## gas-phase reaction CH3NHCHCH2 → CH2CHNH + CH3
a collision-limit estimate on PBE0-D3(BJ) with Lindemann falloff results
remark: not checked against measurements
log k upper limit (base 10, k in s⁻¹) at 300 °C and 100 Pa N2: -8.6

## aqueous cleavage of the Si-O bond of Si(OH)2-O in the ring Si(OH)2O(SiH2O)4 (a cluster model of SiO2) by HF with H3O⁺, 3 further explicit waters, etchant at 1 mol/L, its parts already together, associative path
ωB97M-V/SMD//B3LYP-D4 results
remark: this method missed its lab check
Gibbs free energy barrier at 25 °C (largest rise from the reactants or any preceding minimum): 61.5 kJ mol⁻¹
lg(k/s⁻¹) per bond from Eyring theory at 25 °C and c(preassociated etchant) = 1 mol/L: 2.0